Calculated properties

vdW-DF2 predicts that HfTaPdSb3 in I212121 has a mean density of states in a window of roughly ±0.4 eV centred on E<sub>F</sub> of 0.607 states/eV per atom.
HSE06 gives A15 Nb<sub>3</sub>Ir a mean density of states in a window of roughly ±0.4 eV centred on E<sub>F</sub> of 0.406 states/eV per atom.
r²SCAN-L gives Mo2Ge in I4/mcm a mean density of states in a window of roughly ±0.4 eV centred on E<sub>F</sub> of 0.843 states/eV per atom.
GGA-PBEsol gives A15 Ti<sub>3</sub>Pd a mean density of states in a window of roughly ±0.4 eV centred on E<sub>F</sub> of 1.304 states/eV per atom and a frequency of the highest optical mode at Γ in the computed cell of 293.2 cm⁻¹.
GGA-PBEsol gives Sr<sub>4</sub>Ir<sub>4</sub>CdInSi<sub>2</sub> in I4mm a mean density of states in a window of roughly ±0.4 eV centred on E<sub>F</sub> of 0.413 states/eV per atom, a G<sub>VRH</sub> of 35.10 GPa, a Young's modulus E in the Hill approximation of 85.94 GPa, a frequency of the highest optical mode at Γ in the computed cell of 382.2 cm⁻¹, a formation energy referenced to the P4mm phases of Sr<sub>2</sub>Ir<sub>2</sub>InSi and Sr<sub>2</sub>Ir<sub>2</sub>CdSi of -0.304 meV per atom and a Hill-averaged Poisson ratio of 0.224.
HSE12s predicts that In<sub>2</sub>Sc<sub>3</sub>P<sub>3</sub>N<sub>2</sub> in C2/m has a mean density of states in a window of roughly ±0.4 eV centred on E<sub>F</sub> of 0.115 states/eV per atom.
GGA-PBEsol gives Co2Al2Si in C2/m a mean density of states in a window of roughly ±0.4 eV centred on E<sub>F</sub> of 0.581 states/eV per atom.
LDA gives NiPt<sub>5</sub>Cu<sub>4</sub>Ga<sub>2</sub> in C2/m a mean density of states in a window of roughly ±0.4 eV centred on E<sub>F</sub> of 0.460 states/eV per atom.
sX-LDA predicts that AuSnSb in P2<sub>1</sub>3 (remark: doubtful) has a mean density of states in a window of roughly ±0.4 eV centred on E<sub>F</sub> of 0.383 states/eV per atom.
r²SCAN predicts that TiVSi<sub>2</sub>C<sub>4</sub> in Pm has a mean density of states in a window of roughly ±0.4 eV centred on E<sub>F</sub> of 0.408 states/eV per atom, a frequency of the highest optical mode at Γ in the computed cell of 785.3 cm⁻¹ and a formation energy referenced to the Pmm2 phases of TiSi<sub>3</sub>C<sub>4</sub> and TiV<sub>3</sub>C<sub>4</sub> of 83.18 meV per atom.
vdW-DF3-opt2 gives Ca<sub>2</sub>O<sub>2</sub>BrCl<sub>2</sub> in C2/m a mean density of states in a window of roughly ±0.4 eV centred on E<sub>F</sub> of 0.330 states/eV per atom.
OFR2 predicts that LaLuZrGa<sub>2</sub> in F222 has a mean density of states in a window of roughly ±0.4 eV centred on E<sub>F</sub> of 1.019 states/eV per atom.